Task: estimate the MS2 result for BaSrSi (F-43m).
Answer: average volume per atom 39.7 Å^3/atom

Q: What does optB88-vdW give for Mg2LaPd2 (Fmmm)?
A: The average volume per atom is 21.6 Å^3/atom.

Q: What does vdW-DF give for NaSr2LaSe4 (P2/m) (-0.5% (001) biaxial strain)?
A: The average volume per atom is 31.1 Å^3/atom.

Q: What does r²SCAN give for KTlZn2F6 (Fm-3m)?
A: The average volume per atom is 13.7 Å^3/atom.

Task: estimate the r²SCAN result for TiNbMnRu (Cmm2).
Answer: average volume per atom 14.4 Å^3/atom

Q: What does rSCAN give for ZrRuNiZn (Pmmm)?
A: The average volume per atom is 14.5 Å^3/atom.

Task: estimate the GGA-PBEsol result for MgAgIn (F-43m).
Answer: average volume per atom 22.4 Å^3/atom

Task: estimate the GGA-PBEsol result for Zr3FeRh2 (P4/mmm).
Answer: average volume per atom 16.6 Å^3/atom

Q: What does HSE give for PdMgSn (F-43m)?
A: The average volume per atom is 20.9 Å^3/atom.

Q: What does r²SCAN give for BaGd2O3 (C2/m)?
A: The average volume per atom is 16.4 Å^3/atom.

Task: estimate the HSE06+D3(BJ) result for 1T-VSe2 (uniaxial [0001] strain of +1%).
Answer: average volume per atom 19.1 Å^3/atom

Task: estimate the HSE result for Pt4Hg (R-3m).
Answer: average volume per atom 16.0 Å^3/atom

Q: What does GGA-PBEsol give for ordered Ta0.5Nb0.5As (Pc)?
A: The average volume per atom is 17.1 Å^3/atom.

Q: What does r2SCAN-L give for AlScN2 (C2/m) (-3% biaxial strain in the (100) plane)?
A: The average volume per atom is 9.4 Å^3/atom.

Task: estimate the PET-OMAD-S (machine-learned potential) result for CdSn2Se2Te (P3m1).
Answer: average volume per atom 26.5 Å^3/atom

Task: estimate the HSE06+D3(BJ) result for SiSe (P-1).
Answer: average volume per atom 24.9 Å^3/atom

Task: estimate the optB88-vdW result for AuSiAs (R3m) (uniaxial [11-20] strain of +3%).
Answer: average volume per atom 23.9 Å^3/atom

Task: estimate the PET-OMat-S (machine-learned potential) result for In2GaAlSb2P2 (P1).
Answer: average volume per atom 27.8 Å^3/atom

Task: estimate the SCAN result for TiPt2O6 (P-31m).
Answer: average volume per atom 10.5 Å^3/atom

Task: estimate the r2SCAN+rVV10 result for In2Al3P4As (R3m).
Answer: average volume per atom 22.8 Å^3/atom

Q: What does DFT-LDA give for RhAl3S6 (R-3) (uniaxial [0001] strain of +0.8%)?
A: The average volume per atom is 17.0 Å^3/atom.

Task: estimate the HSE result for La2NiSb (Amm2).
Answer: average volume per atom 27.7 Å^3/atom

Task: estimate the GGA-PBEsol result for Nb5Mn (Cmmm).
Answer: average volume per atom 16.3 Å^3/atom

Task: estimate the PET-OMAD-S (machine-learned potential) result for TiRuTe (F-43m).
Answer: average volume per atom 18.7 Å^3/atom